LaTi2Zn9 (R-3m) | PET-OMat-S (machine-learned potential) | bulk elastic modulus: 82 GPa
Pd3Te4 (C2/m) | r2SCAN meta-GGA | bulk elastic modulus: 79 GPa
Sc5HfZn6, film, in (010) orientation,, around 14 Å thick, {110} surface in the parent cubic setting | HSE06 hybrid DFT | density of states within about 0.2 eV of the Fermi energy: 0.710 states/eV per atom
CoSn2 (I4/mcm), Hf substituting for Co, 1 in 8 | HSE06 hybrid DFT | density of states within about 0.4 eV of the Fermi energy: 0.378 states/eV per atom